DFT results

Q: What does r2SCAN+rVV10 give for n = 3 Ruddlesden–Popper Sr<sub>4</sub>Ti<sub>3</sub>O<sub>10</sub>?
A: The bulk modulus is 167 GPa.

Task: estimate the r2SCAN+rVV10 result for orthorhombic Cs<sub>2</sub>Ag<sub>2</sub>HfS<sub>4</sub> (space group C222).
Answer: bulk modulus 28 GPa